## orthorhombic NbBiO4 [Cmc21, #36], +1.5% (001) biaxial strain, out-of-plane dimension fixed
r²SCAN results
hole effective mass (harmonic mean over directions): 1.445 m_e
elastic strain energy: 4.836 meV atom⁻¹
average in-plane stress (σxx + σyy)/2 (tensile > 0): 4.101 GPa